- kullerudite (nickel diselenide): r2SCAN and PBEsol+U max. polar LO freq. 207 cm^-1
- SrMnO3 (space group Pm-3m): r2SCAN+U and HSE06 max. polar LO freq. 795 cm^-1
- cubic Na2Ca3Al2F14 (space group I213): r2SCAN max. polar LO freq. 685 cm^-1
- monoclinic Tl2(C2H2O4)(C2O4) (space group P21/c): r2SCAN and r2SCAN+rVV10 max. polar LO freq. 2733 cm^-1
- monoclinic BiCdSe2I (space group C2/m): r2SCAN and r2SCAN+rVV10 max. polar LO freq. 198 cm^-1
- tetragonal Cu2MgO4 (space group I41/amd): r2SCAN max. polar LO freq. 744 cm^-1
- r-boron nitride: r2SCAN and r2SCAN+rVV10 max. polar LO freq. 1622 cm^-1; vs experimental value: BN (cubic, F-43m): zone-centre LO phonon = 1305 cm⁻¹ (polycrystal, Raman scattering)
- tetragonal Cu2ZnO4 (space group I41/amd): r2SCAN max. polar LO freq. 707 cm^-1
- monoclinic silver sulfite (Ag2SO3) (space group P21/c): r2SCAN max. polar LO freq. 1031 cm^-1
- Ba2SmInSe5 (space group Cmc21): r2SCAN and r2SCAN+rVV10 max. polar LO freq. 248 cm^-1
- triclinic Gd3(BO3)S3 (space group P-1): r2SCAN and PBEsol max. polar LO freq. 1334 cm^-1
- orthorhombic Ba3As4 (space group Fdd2): r2SCAN and r2SCAN+rVV10 max. polar LO freq. 235 cm^-1